First-principles data

Within r2SCAN, KLi2P2 (space group I4/mmm) is found to have a highest Γ-point phonon frequency without LO–TO splitting of 484 1/cm, a minimum optical vibrational frequency of 136 1/cm and a root mean square phonon frequency ω_rms of 261 1/cm. AgZnIn4 (space group I422) was studied in PBEsol, Reuss's bound at 300 K, where its bulk modulus in the Reuss approximation at 300 K calculated with the PBEsol functional equals 51 GPa. AuCd-type MoPt was studied in r2SCAN, where its electrical resistivity due to phonon scattering at 300 K in the direction of highest conductivity, calculated with r²SCAN equals 13.11 μΩ-cm, its ρ_max/ρ_min over crystal directions in r2SCAN equals 2.48, its r2SCAN electron-phonon resistivity at 77 K in the Ziman approximation equals 2.30 μΩ-cm, its phonon-limited TCR at 300 K equals 0.37 % per K, its Drude relaxation time at 300 K (r2SCAN) equals 10.1 fs and its r2SCAN plasma frequency equals 5.25 eV. Within PBEsol, Pd2InAl (space group Fm-3m) is found to have a net magnetization of 0.00 μB per atom.